Zr<sub>3</sub>GaC<sub>2</sub> (P6<sub>3</sub>/mmc, hexagonal) was studied in r²SCAN, where its V/N equals 15.7 A^3/atom.

Within r²SCAN, RbLaFe4As4 (P4/mmm) is found to have a V/N of 20.9 A^3/atom.

AgCuIn<sub>10</sub>S<sub>16</sub> (P-4m2, tetragonal) was studied in HSE, where its V/N equals 22.5 A^3/atom.

Within r²SCAN, CaTa4O10 (P1) is found to have a V/N of 12.3 A^3/atom.